First-principles data

With B3LYP-D4/C-PCM, we obtain for the SiF$_{3}$-N(SiH$_{3}$)$_{2}$ Si3N4 model cluster at the second transition state of its Si-N bond hydrolysis in pure water (1 further explicit water, in pure water, associative path; at this point: 2 H transfers) a Si–N distance to the leaving group of 1.803 Å and an imaginary frequency magnitude of 315 1/cm. With B3LYP-D4/C-PCM, we obtain for the fourth intermediate in the aqueous cleavage of the Si-N bond of Si(NH2)3-NHBH2 (a cluster model of SiBN) by water (helped by H3PO4) (3 further explicit waters, etchant at 1 mol/L, associative path; at this point: adduct) a Si–N distance to the leaving group of 1.834 Å.